First-principles data

With DFT-PBEsol, we obtain for a (001)-oriented RhCo2 surface (No. 71) (7.7 Å thick layer) a work function of 4.52 eV.

Calculations on a (100)-oriented PtPdSi2 surface (No. 31) (7.1 Å thick layer) with DFT-PBEsol yield a work function of 4.88 eV.

Calculations on a (110)-oriented L10 PdAu surface (12.0 Å thick layer) with DFT (LDA) yield a work function of 5.69 eV.

With DFT-PBE, we obtain for a (101)-oriented CaFe2P2 surface (No. 139) (3.6 Å thick layer) (remark: doubtful) a work function of 4.61 eV.

With DFT-PBE, we obtain for the (010) surface of HfMoSi (Pnma) (5.2 Å film) a work function of 4.04 eV.

With DFT-PBEsol, we obtain for the (11-20) surface of MoP (P-6m2) (11.2 Å film) a work function of 4.62 eV.

With DFT (LDA), we obtain for a two-dimensional (2D) nanosheet of Janus PtSSe (No. 156) (3 ML) (remark: doubtful) a work function of 5.82 eV.

Calculations on a (100) film of Y2AlSnGe2 (about 10 Å thick (on the ordered crystal's own axes), with Lu for the outermost Y) with DFT-r2SCAN yield a work function of 3.60 eV.

Calculations on a (11-20)-oriented GeSi3C3Sn surface (No. 160) (5.0 Å thick layer) with DFT (LDA) yield a work function of 4.69 eV.

Calculations on a sheet of HfZrSe2Te2 (Pm) (2 layers) with DFT (LDA) (remark: doubtful) yield a work function of 5.11 eV.

Calculations on a (111)-oriented Rb2OsBr6 surface (No. 225) (17.9 Å thick layer) with DFT-r2SCAN yield a work function of 5.09 eV.

With DFT-r2SCAN, we obtain for a (11-20)-oriented MgReN2 surface (No. 194) (5.8 Å thick layer) a work function of 4.40 eV.

Calculations on the (110) surface of VPtSi (F-43m) (8.2 Å film) with DFT-PBEsol yield a work function of 4.64 eV.

Calculations on a (001)-oriented PtCu2 surface (No. 139) (9.8 Å thick layer) with DFT-PBEsol yield a work function of 4.52 eV.

With DFT-r2SCAN, we obtain for a (110)-oriented Ti2GaAl surface (No. 47) (6.9 Å thick layer) a work function of 4.37 eV.

With DFT-r2SCAN, we obtain for a (110)-oriented IrCoCdSi surface (No. 99) (8.0 Å thick layer) (remark: doubtful) a work function of 4.66 eV.

Calculations on a (11-20)-oriented AgAuSSe surface (No. 160) (8.0 Å thick layer) with rSCAN yield a work function of 5.97 eV.

With DFT-PBEsol, we obtain for the (100) surface of CeCu2Ge2 (I4/mmm) (8.2 Å film) a work function of 4.01 eV.

Calculations on the (110) surface of LiAg2Ga (Fm-3m) (6.8 Å film) with DFT-PBEsol yield a work function of 4.25 eV.

With DFT-PBEsol, we obtain for a (11-20)-oriented NaCrSe2 surface (No. 166) (3.7 Å thick layer) a work function of 4.01 eV.

With DFT-PBE, we obtain for the (10-10) surface plane of molybdenum monocarbide (MoC) (No. 194) (10.1 Å thick layer) a work function of 4.44 eV. In experiments on MoC (phase not stated), the work function is 3.8 eV.

Calculations on the (010) surface of PdNiSi2 (Pmc21) (5.8 Å film) with DFT-PBEsol yield a work function of 4.34 eV.

Calculations on a (100)-oriented Ti2CSi surface (No. 31) (8.9 Å thick layer) with PW91 yield a work function of 3.89 eV.

Calculations on a two-dimensional (2D) nanosheet of HfTaSe4 (No. 10) (1-layer) with DFT (LDA) yield a work function of 5.14 eV.

Calculations on a (100) film of Nb2C (about 11 Å thick, with W for the outermost Nb) with DFT-PBEsol yield a work function of 4.20 eV.

With DFT-r2SCAN, we obtain for a (001)-oriented orthorhombic TaNi3 surface (13.5 Å thick layer) a work function of 4.44 eV.

Calculations on a (0001)-oriented MoPb2 surface (No. 180) (10.1 Å thick layer) with DFT-r2SCAN yield a work function of 4.16 eV.

With DFT-PBEsol, we obtain for a (100)-oriented Ca2ZnN2 surface (No. 139) (8.9 Å thick layer) a work function of 3.34 eV.

Calculations on a (11-20)-oriented TiTa3C3 surface (No. 160) (4.6 Å thick layer) with DFT-PBE yield a work function of 3.55 eV.

Calculations on a slab model of the (100) surface of elemental tin (Sn) (~12 Å thick) with DFT-PBE yield a work function of 3.96 eV.

With DFT-PBEsol, we obtain for a slab model of the (110) surface of PtNiGeSi (film thickness ca. 7 Å, Miller indices {110} referred to the underlying tetragonal lattice) a work function of 5.01 eV.

Calculations on a (110)-oriented Cu4Zn surface (No. 87) (8.2 Å thick layer) with DFT-PBE yield a work function of 4.25 eV.